Crystal & Symmetry & Method & Remark & Ratio of bulk modulus to shear modulus & Longitudinal sound velocity [km/s] & Sound velocity v$_{T}$ (shear mode) [km/s] & v$_{m}$ [km/s] & T$_{D}$ [K] & Minimum lattice thermal conductivity κ$_{min}$ [W/mK] \\
\hline
RbGeTaS$_{5}$ & P$\bar{1}$, #2 & r2SCAN+rVV10 & - & 1.65 & 3.22 & 1.87 & 2.07 & 212 & 0.46 \\
Sr$_{3}$CaMg$_{8}$ & R3m, #160 & DFT (r2SCAN) & metallic, and in good metals electrons carry most of the heat & 1.56 & 4.80 & 2.82 & 3.13 & 298 & 0.59 \\
La$_{3}$CO$_{2}$ & Immm, #71 & DFT (r2SCAN) & metallic, and in good metals electrons carry most of the heat & 1.85 & 5.39 & 3.02 & 3.36 & 379 & 0.91 \\
VRu$_{3}$Si$_{2}$ & P4/mmm, #123 & DFT (r2SCAN) & metallic, and in good metals electrons carry most of the heat & 2.16 & 7.03 & 3.76 & 4.20 & 536 & 1.5 \\
CdBiSb & P1 & r2SCAN+rVV10 & metallic, and in good metals electrons carry most of the heat & 4.03 & 2.59 & 1.12 & 1.26 & 122 & 0.28 \\
ScAsTe & Pnma, #62 & DFT (r2SCAN) & - & 1.55 & 4.74 & 2.79 & 3.09 & 326 & 0.72 \\
La$_{3}$TaO$_{7}$ & Cmmm, #65 & DFT (r2SCAN) & - & 1.99 & 5.97 & 3.27 & 3.65 & 437 & 1.1 \\
HfZrC & C2/m, #12 & DFT (r2SCAN) & metallic, and in good metals electrons carry most of the heat & 2.14 & 4.78 & 2.57 & 2.87 & 333 & 0.84 \\